DFT results

Cd3Hg2Zn2S7 (space group R3m, No. 160) / PET-OMat-S (machine-learned potential) / bulk modulus: 54 GPa
Ca3MgAsSe2Cl (space group Immm, No. 71) / PBE0 / bulk modulus: 48 GPa
Ge2BiSbSe6 (space group R3) / LDA / bulk modulus: 34 GPa
LuSc3N4 (space group P4/mmm, No. 123) / PBEsol / bulk modulus: 203 GPa
TaTiRh4Al6 (space group I4/mmm, No. 139) / PBEsol / bulk modulus: 180 GPa
Mg2Cu2AsP (space group Imma, No. 74) / MACE-MPA-0 (machine-learned potential) / bulk modulus: 89 GPa
SrScSb (space group I4/mmm, No. 139) / MACE-MPA-0 (machine-learned potential) / bulk modulus: 43 GPa
Pd7Tl (space group I4/mmm, No. 139) / HSE06 / bulk modulus: 158 GPa
CdHgZn2Te4 (space group P3m1, No. 156) / PBEsol / bulk modulus: 45 GPa
CaLaMg4As4 (space group C2/m, No. 12) / PET-MAD-S 1.6 (machine-learned potential) / bulk modulus: 56 GPa
Y4Rh4Pb3Si (space group I4mm, No. 107) / PBEsol / bulk modulus: 87 GPa
In4AlSb3P2 (space group Cm) / PET-OMAD-S (machine-learned potential) / bulk modulus: 51 GPa
OsIn3 (space group P42/mnm, No. 136) / HSE06 / bulk modulus: 107 GPa
HfVGe4 (space group C2/m, No. 12) / PBEsol / bulk modulus: 129 GPa
Ga5N2PSbAs (space group Cm, No. 8) / PBEsol / bulk modulus: 82 GPa
Ir2NiAgAl4 (space group Cmmm, No. 65) / MACE-MPA-0 (machine-learned potential) / bulk modulus: 168 GPa